rev-vdW-DF2//r2SCAN+rVV10 predicts that the reaction N-H* + Ru(dmbd)(CO)3 → N-Ru(CO)3(dmbd·H)* (Ru(dmbd)(CO)3 = tricarbonyl(2,3-dimethylbutadiene)ruthenium) on amorphous Si$_{2}$N$_{2}$O slab bearing NH$_{2}$ (1.7 nm⁻²), OH (3.4 nm⁻²) and NH (3.4 nm⁻²) (supercell area of 1.18 nm²) (remark: not checked against measurements; its edge-sharing tetrahedra may be unusually reactive; one patch of a glass that a learned potential made; the slab has a lower form) has an energy of the adsorbed products relative to the separated reactants of 0.77 eV.
optB88-vdW//r2SCAN+rVV10 predicts that the reaction Ru(EtCp)* + H2 → RuH* + EtCpH on β-Si3N4(0001) with 6.0 OH and 6.0 NH per nm², carrying the product of O-H* + Ru(EtCp)(dmpd) → O-Ru(EtCp)* + Hdmpd (1.50 nm² cell) (remark: not checked against measurements; the reference surface relaxed to a lower form; the slab has a lower form) has an energy of the adsorbed products relative to the separated reactants of 0.16 eV.
r2SCAN+rVV10 predicts that the reaction [C6H6N]* + Ru(cymene)(chd) → [C6H6N]Ru(cymene)* + chd (Ru(cymene)(chd) = (1,3-cyclohexadiene)(p-cymene)ruthenium) at a full inhibitor layer of aniline (bound by aniline → C6H6N* + ½ H2; 4.5 per nm²), less one molecule per cell, on clean (100)-oriented TiN surface (supercell area of 1.78 nm²) (remark: not checked against measurements) has a reaction energy including product desorption, relative to the separated reactants of 1.94 eV.
r2SCAN+rVV10 predicts that the reaction Ru(tmm)(CO)3 → RuC7H6O3* (in which the surface's O-H bond parts; Ru(tmm)(CO)3 = tricarbonyl(trimethylenemethane)ruthenium) on (0001)-oriented hexagonal La$_{2}$O$_{3}$ with a hydroxyl-terminated surface carrying 10.0 OH sites per nm² (supercell area of 1.20 nm²) (remark: not checked against measurements; the slab has a lower form; the surface has many forms, and lower ones may exist) has an energy of the adsorbed products relative to the separated reactants of -1.27 eV.
rev-vdW-DF2//r2SCAN+rVV10 gives the reaction Ru(tmm)(CO)3 → Ru(tmm)(CO)2* + CO* (Ru(tmm)(CO)3 = tricarbonyl(trimethylenemethane)ruthenium) at a full inhibitor layer of p-toluidine (bound by toluidine → C7H8N* + ½ H2; 1.9 per nm²), less one molecule per cell, on pristine Ru(0001) (supercell area of 1.57 nm²) (remark: not checked against measurements) an energy of the adsorbed products relative to the separated reactants of -3.53 eV.
optB88-vdW//r2SCAN+rVV10 gives the reaction Ru(dmbd)(CO)3 → C9H9O3Ru* + H* (by C-H scission; Ru(dmbd)(CO)3 = tricarbonyl(2,3-dimethylbutadiene)ruthenium) on clean (110)-oriented NiAl surface (supercell area of 0.92 nm²) (remark: not checked against measurements; other bonds change too) an energy of the adsorbed products relative to the separated reactants of -0.78 eV.
optB88-vdW//r2SCAN+rVV10 gives the reaction Hf(OiPr)4 → C12H27HfO4* + H* (by C-H scission; Hf(OiPr)4 = tetraisopropoxohafnium) on pristine Co(0001) (supercell area of 1.47 nm²) (remark: not checked against measurements) an energy of the adsorbed products relative to the separated reactants of -1.80 eV.
HSE06-D3(BJ)//r2SCAN+rVV10 gives the reaction Ge-H* + MoOCl4 → Ge-(MoOCl4·H)* on 2×1-reconstructed Ge(100) with both atoms of each dimer terminated by one H apiece (supercell area of 1.28 nm²) (remark: not checked against measurements) an energy of the adsorbed products relative to the separated reactants of -0.46 eV.
optB88-vdW//r2SCAN+rVV10 gives the reaction Ta(NMe2)5 → Ta(NMe2)4* + NMe2* (Ta(NMe2)5 = pentakis(dimethylamido)tantalum) on distorted bare cubic TaN(100) surface (supercell area of 1.54 nm²) (remark: not checked against measurements; a structure isn't fully relaxed; its electronic state is in doubt; the ideal slab's distortion is peculiar to this cell) an energy of the adsorbed products relative to the separated reactants of -4.69 eV.
optB88-vdW//r2SCAN+rVV10 predicts that the reaction MoO2Cl2 → MoOCl2* + O* at a full inhibitor layer of aniline (bound by aniline → C6H6N* + ½ H2; 3.5 per nm²) on W(110), with half a layer of O in threefold hollows (2×1) (1.70 nm² cell) (remark: not checked against measurements) has an energy of the adsorbed products relative to the separated reactants of -0.35 eV.
HSE06-D3(BJ)//r2SCAN+rVV10 gives the reaction PH2(tBu) → PH(tBu)* + H* (PH2(tBu) = (tert-butyl)phosphine) on (2×1)-reconstructed Si$_{0.5}$Ge$_{0.5}$(100) with each dimer atom capped by one Cl (supercell area of 1.22 nm²) (remark: not checked against measurements; one random arrangement of the alloy) an energy of the adsorbed products relative to the separated reactants of 0.11 eV.
optB88-vdW//r2SCAN+rVV10 predicts that the reaction C2H5O* + H2O → EtOH + OH* at a full inhibitor layer of ethanol (bound by EtOH + OH* → C2H5O* + H2O; 5.6 per nm²) on Cu$_{2}$O(100) with bridging OH at an areal density of 5.6/nm², standing in for copper's native oxide (supercell area of 1.43 nm²) (remark: r2SCAN+rVV10 missed its lab check on layers' densities and losses; the gaseous product is hardly bound there) has an energy of the adsorbed products relative to the separated reactants of 0.35 eV.